First-principles data

At the HSE06@PBE level, HfBr4 (space group P-43m) shows a theoretical minimum direct band gap of 5.486 eV.
At the GGA-PBE level, K2TaNbO6 (space group P4/mmm) shows a theoretical minimum direct band gap of 1.876 eV.
According to HSE06@PBE, GaBaLiP2 (space group I-4m2) (under uniaxial strain of +2% in the [001] direction, other dimensions fixed) has a theoretical minimum direct band gap of 1.347 eV.
At the HSE06@PBE level, Zn2CdS2Se (space group P3m1) (biaxial ε∥ = +1.2%, (0001) plane) shows a theoretical minimum direct band gap of 1.665 eV.